According to DD-PBE0, oxygen vacancy, low-density amorphous InGaZnO4, 5.53 g/cc (N = 168 atoms, sample 8, EF − E_CBM = 0, with respect to ½O2) (remark: a learned potential made the glass; not checked against measurements) has a lowest formation energy plus long-range migration barrier (charge +2) of 5.03 eV.